DFT results

[DFT (LDA)] monoclinic Rb2ZnAsH in #11: computed max. energy gap near EF = 1.343 eV, computed ε(lowest unoccupied) − ε(highest occupied) = 1.343 eV
[DFT (LDA)] Y2Sc4Ge3O2 in I4/mmm, Si substituting for Ge (9-fold site), 16.7% Si: density of states within about 0.4 eV of the Fermi energy = 0.529 states/eV per atom
[hybrid DFT (HSE06)] HfTiCu, (110) film, about 11 Å thick, with Au for the outermost Cu: magnetization M = 0.27 Bohr magnetons per atom
[DFT (PBEsol)] tetragonal Ni3CuAl2 in #123, (110) surface plane, slab thickness = 8.2 Å: surface energy per unit area = 1.83 J/m2
[r²SCAN+SOC] orthorhombic Sc2Cu2Sn in #65, (110) surface plane, slab thickness = 3.9 Å: surface energy per unit area = 1.54 J/m2
[DFT (PBEsol)] CsCl-type RuAl, Hf on the Al site, 1/16 substitution: density of states within about 0.4 eV of the Fermi energy = 0.748 states/eV per atom
[DFT (PBEsol)] HfNb2P in Cmcm: Debye temperature ΘD from the average sound velocity = 409.9 K
[DFT (PBEsol)] tetragonal MnFePt4Ga2 in #123, Os on the Fe site, 1/4 substitution: density of states within about 0.4 eV of the Fermi energy = 0.631 states/eV per atom, spin polarization around the Fermi energy = -33.38 %, net spin magnetic moment per cell = 26.98 μB, largest atomic spin magnetic moment = 3.696 μB
[hybrid DFT (HSE06)] BeCdSn2As4 in I-42m (remark: doubtful: it includes the strain energy of another functional's geometry): ΔEf = -0.22 eV/atom
[DFT (r2SCAN)] perovskite YTiO3, P on the O site (5-fold site), 1/24 substitution: net spin magnetic moment per cell = 7 μB, largest atomic spin magnetic moment = 0.727 μB
[r²SCAN+SOC] tetragonal ZrCd in #129, (100) surface plane, slab thickness = 9.2 Å: computed E_gap = 0.00 eV
[DFT (PBEsol)] trigonal NaLiTa2S4 in #164, neutral Li-on-Na antisite, pure-element reservoirs, 72-atom supercell: ΔEf = -0.19 eV
[BEEF-vdW] tetragonal HfZr3TiN5 in #107, O on the N site (next to 4 Hf and 2 Zr), 1/25 substitution: density of states within about 0.4 eV of the Fermi energy = 0.388 states/eV per atom
[DFT (r2SCAN)] tetragonal Cs2ThBr5I in #107, Ba on the Cs site, 1/8 substitution (remark: doubtful: the result may have an error that comes from the set-up or the analysis): ⟨d⟩ from the doped site to its 12 NNs = 3.909 Å
[hybrid DFT (HSE06)] orthorhombic RaBiO2I in #63, (100) surface plane, slab thickness = 9.2 Å: computed E_gap = 1.68 eV
[DFT (r2SCAN)] pilsenite (Bi4Te3): computed E_gap = 0.00 eV
[DFT (r2SCAN)] monoclinic Mg2Ga2Al3 in #12, (100) surface plane, slab thickness = 14.2 Å: density of states within about 0.2 eV of the Fermi energy = 0.337 states/eV per atom
[HISS] hexagonal HfPdNiAl in #187, (11-20) surface plane, slab thickness = 10.4 Å (remark: doubtful: it includes the strain energy of another functional's geometry): surface energy per unit area = 2.11 J/m2
[DFT (r2SCAN)] monoclinic LaBiO3 in #14: ΔEf = -2.41 eV/atom
[DFT (r2SCAN)] monoclinic KNdW2O8 in #12: largest atomic spin magnetic moment = 2.666 μB
[hybrid DFT (HSE06)] monoclinic Na2HgF4 in #12: shortest nearest-neighbor distance = 2.148 Å
[PET-OMat-S (machine-learned potential)] triclinic AgPt3Au4Al8 in #1 (remark: doubtful: the cell and its end members may not have kept one structure): ΔE_mix vs. P-1 AgAuAl2 and P-1 PtAuAl2 = -6.155 meV per atom
[DFT (PBEsol)] tetragonal SrPd2Au4 in #139, neutral Sr vacancy, 28-atom host supercell: density of states within about 0.4 eV of the Fermi energy = 0.452 states/eV per atom
[DFT (PBEsol)] Ba4In2O in P21/m, neutral N interstitial, 28-atom cell, from the pure elements: ΔEf = -0.77 eV